CaCoGa4 (P21/m) was studied in DFT-r2SCAN, where its DOS within ~0.4 eV of E_F equals 0.496 states/eV per atom. Within PET-MAD-S 1.6 (machine-learned potential), a neutral Sb-on-Au antisite in AuSb (Fm-3m) (32-atom cell, Sb-rich) is found to have a formation energy E_f of 0.22 eV.